Q: What does LDA give for As4S2Se2Br3Cl [No. 6] (remark: doubtful: it includes the strain energy of another functional's geometry)?
A: The energy of mixing from As2SSeBr2 and As2SSeCl2 in the P21/m structure is 0.482 meV/atom.

Task: estimate the MACE-MPA-0+D3(BJ) (machine-learned potential) result for a sheet of Al4InGaSe6.
Answer: energy of formation -0.6 eV per atom

Q: What does PBEsol give for a neutral Fe antisite on the Ru site in Heusler Ru2FeSn (calculated in a cell of 32 atoms)?
A: The density of states within about 0.4 eV of the Fermi level is 0.731 states/eV per atom, the spin polarisation near the Fermi level is 17.52 %, the net spin moment of the cell is 33.64 μB and the largest spin moment on one atom is 3.025 μB.

Q: What does LDA give for the (010) surface of BiSb3S2Te4 [Cm] (4.2 Å film)?
A: The calculated smallest direct gap is 1.059 eV.